compound, symmetry, system, functional, average DOS within approximately ±0.2 eV of the Fermi level [states/eV per atom], E_strained − E_unstrained [meV/atom], avg. in-plane stress (+ = tension) [GPa]
Ti5CN4, R-3m, -1% biaxial strain in the (0001) plane, DFT (PBEsol), 0.371, 3.641, -6.135